First-principles data

## monoclinic HfO₂ [P2₁/c, No. 14], Nb_Hf–V_O center
PBE0 results
binding energy (positive if they attract) (Nb_Hf(-1) + v_O(-2) → Nb_Hf–v_O(-3)): 0.60 eV